gas-phase reaction Sn(NMe2)2(OiPr)2 → Sn(NMe2)2(OiPr) + OiPr by r²SCAN-D4//PBE0-D3(BJ) (remark: not checked against measurements) -> bond strength as the dissociation enthalpy at T = 298 K 271.8 kJ/mol
gas-phase reaction Si(OMe)3(OEt) → Si(OMe)2(OEt) + OMe by r²SCAN-D4//PBE0-D3(BJ) (remark: not checked against measurements) -> bond strength as the dissociation enthalpy at T = 298 K 481.1 kJ/mol
the gas-phase reaction BMe2(vinyl) → BMe2 + vinyl by ωB97M(2)//PBE0-D3(BJ) (remark: not checked against measurements) -> bond strength as the dissociation enthalpy at T = 298 K 482.7 kJ/mol
gas-phase reaction Ge(CH2tBu)Cl3 → GeCl3 + CH2tBu by ωB97M(2)//PBE0-D3(BJ) -> bond strength as the dissociation enthalpy at T = 298 K 331.3 kJ/mol
gas-phase reaction Zn(NEtMe)2 → Zn(NEtMe) + NEtMe by CCSD(T)//PBE0-D3(BJ) (remark: not checked against measurements) -> bond strength as the dissociation enthalpy at T = 298 K 317.5 kJ/mol
the gas-phase reaction Ni(guan)2 → Ni(guan) + guan, guan: N,N'-diisopropyl-2-dimethylamidoguanidinato by r²SCAN-D4//PBE0-D3(BJ) (remark: not checked against measurements; a ground state's spin is unsure) -> bond strength as the dissociation enthalpy at T = 298 K 367.2 kJ/mol
gas-phase reaction GaF(OH)2 → GaF(OH) + OH by ωB97M(2)//PBE0-D3(BJ) (remark: not checked against measurements) -> bond strength as the dissociation enthalpy at T = 298 K 423.2 kJ/mol
gas-phase reaction Zr(NMe2)3(acac) → Zr(NMe2)3 + acac, acac: acetylacetonato by ωB97M(2)//PBE0-D3(BJ) (remark: not checked against measurements) -> bond strength as the dissociation enthalpy at T = 298 K 511.8 kJ/mol
gas-phase reaction Rh(Me-amd)3 → Rh(Me-amd)2 + Me-amd, Me-amd: N,N'-dimethylacetamidinato by r²SCAN-D4//PBE0-D3(BJ) (remark: not checked against measurements) -> bond strength as the dissociation enthalpy at T = 298 K 232.4 kJ/mol
gas-phase reaction ZnCl2(thf) → ZnCl2 + THF, thf: tetrahydrofuran by ωB97M(2)//PBE0-D3(BJ) (remark: not checked against measurements) -> bond strength as the dissociation enthalpy at T = 298 K 77.7 kJ/mol
gas-phase reaction CoCp(C2Me2)(CO) → CoCp(C2Me2) + CO, C2Me2: 2-butyne by r²SCAN-D4//PBE0-D3(BJ) (remark: this method missed its lab check; a ground state's spin is unsure) -> bond strength as the dissociation enthalpy at T = 298 K 144.4 kJ/mol
the gas-phase reaction NbCl5(CO) → NbCl5 + CO by ωB97M-V//PBE0-D3(BJ) (remark: not checked against measurements) -> bond strength as the dissociation enthalpy at T = 298 K 28.3 kJ/mol, ΔrG (298 K, 1 bar) -14 kJ/mol, ΔrG (500 K, 1 bar) -44 kJ/mol, ΔrG (700 K, 1 bar) -73 kJ/mol
gas-phase reaction SiCl3 → SiCl2 + Cl by ωB97M(2)//PBE0-D3(BJ) -> bond strength as the dissociation enthalpy at T = 298 K 267.9 kJ/mol
gas-phase reaction GaMe2(NC4H8) → GaMe2 + NC4H8, NC4H8: pyrrolidino by ωB97M(2)//PBE0-D3(BJ) (remark: not checked against measurements) -> bond strength as the dissociation enthalpy at T = 298 K 337.8 kJ/mol
gas-phase reaction ZrI3 → ZrI2 + I by PBE0-D3(BJ) (remark: not checked against measurements; a ground state's spin is unsure) -> bond strength as the dissociation enthalpy at T = 298 K 356.2 kJ/mol, entropy change of the reaction at 298 K and 1 bar 136 J/(mol K)
gas-phase reaction Sc(nPr)3 → Sc(nPr)2 + nPr by ωB97M-V//PBE0-D3(BJ) (remark: not checked against measurements) -> bond strength as the dissociation enthalpy at T = 298 K 291.1 kJ/mol, ΔrG (298 K, 1 bar) 230 kJ/mol, ΔrG (500 K, 1 bar) 188 kJ/mol, ΔrG (700 K, 1 bar) 147 kJ/mol
the gas-phase reaction SnCpCl3 → SnCpCl2 + Cl by ωB97M-V//PBE0-D3(BJ) -> bond strength as the dissociation enthalpy at T = 298 K 357.9 kJ/mol, ΔrG (298 K, 1 bar) 313 kJ/mol, ΔrG (500 K, 1 bar) 282 kJ/mol, ΔrG (700 K, 1 bar) 251 kJ/mol
the gas-phase reaction P(SMe)3 → P(SMe)2 + SMe by PBE0-D3(BJ) (remark: not checked against measurements) -> bond strength as the dissociation enthalpy at T = 298 K 251.9 kJ/mol, entropy change of the reaction at 298 K and 1 bar 176 J/(mol K)
gas-phase reaction YCp2(NEt2) → YCp2 + NEt2 by PBE0-D3(BJ) (remark: not checked against measurements) -> bond strength as the dissociation enthalpy at T = 298 K 332.5 kJ/mol, entropy change of the reaction at 298 K and 1 bar 193 J/(mol K)
the gas-phase reaction Si(SiMe3)(OMe)3 → Si(OMe)3 + SiMe3 by r²SCAN-D4//PBE0-D3(BJ) -> bond strength as the dissociation enthalpy at T = 298 K 311.9 kJ/mol
gas-phase reaction SnH3(NEt2) → SnH3 + NEt2 by ωB97M(2)//PBE0-D3(BJ) (remark: not checked against measurements) -> bond strength as the dissociation enthalpy at T = 298 K 254.7 kJ/mol
the gas-phase reaction MgCl(NMe2) → MgCl + NMe2 by ωB97M(2)//PBE0-D3(BJ) (remark: not checked against measurements) -> bond strength as the dissociation enthalpy at T = 298 K 270.3 kJ/mol
gas-phase reaction MnCp(CO)2(OH2) → MnCp(CO)2 + H2O by CCSD(T)//PBE0-D3(BJ) (remark: a ground state's spin is unsure; a large T1 diagnostic) -> bond strength as the dissociation enthalpy at T = 298 K 81.3 kJ/mol
gas-phase reaction PdMe2(tmeda) → PdMe2 + tmeda, tmeda: tetramethylethylenediamine by r²SCAN-D4//PBE0-D3(BJ) (remark: not checked against measurements) -> bond strength as the dissociation enthalpy at T = 298 K 175.2 kJ/mol
gas-phase reaction HfH(OMe)3 → Hf(OMe)3 + H by ωB97M(2)//PBE0-D3(BJ) (remark: not checked against measurements) -> bond strength as the dissociation enthalpy at T = 298 K 332.9 kJ/mol
gas-phase reaction V(iPr)4 → V(iPr)3 + iPr by PBE0-D3(BJ) -> bond strength as the dissociation enthalpy at T = 298 K 180.8 kJ/mol, entropy change of the reaction at 298 K and 1 bar 198 J/(mol K)
gas-phase reaction SiMe2(OH)2 → SiMe(OH)2 + Me by PBE0-D3(BJ) -> bond strength as the dissociation enthalpy at T = 298 K 383.5 kJ/mol, entropy change of the reaction at 298 K and 1 bar 172 J/(mol K)
gas-phase reaction VOF3 → VOF2 + F by ωB97M-V//PBE0-D3(BJ) -> bond strength as the dissociation enthalpy at T = 298 K 463.1 kJ/mol, ΔrG (298 K, 1 bar) 416 kJ/mol, ΔrG (500 K, 1 bar) 385 kJ/mol, ΔrG (700 K, 1 bar) 355 kJ/mol
gas-phase reaction IrCp(vtms)(CO) → IrCp(vtms) + CO, vtms: vinyltrimethylsilane by PBE0-D3(BJ) (remark: not checked against measurements) -> bond strength as the dissociation enthalpy at T = 298 K 229.7 kJ/mol, entropy change of the reaction at 298 K and 1 bar 145 J/(mol K)
the gas-phase reaction Mg(acac)2(CO) → Mg(acac)2 + CO, acac: acetylacetonato by PBE0-D3(BJ) (remark: not checked against measurements; a ligand is only loosely held) -> bond strength as the dissociation enthalpy at T = 298 K 9.4 kJ/mol, entropy change of the reaction at 298 K and 1 bar 110 J/(mol K)
gas-phase reaction Zr(OMe)4(OMe2) → Zr(OMe)4 + Me2O by PBE0-D3(BJ) (remark: not checked against measurements) -> bond strength as the dissociation enthalpy at T = 298 K 36.9 kJ/mol, entropy change of the reaction at 298 K and 1 bar 140 J/(mol K)
the gas-phase reaction CuMe → Cu + Me by PBE0-D3(BJ) -> bond strength as the dissociation enthalpy at T = 298 K 229.2 kJ/mol, entropy change of the reaction at 298 K and 1 bar 116 J/(mol K)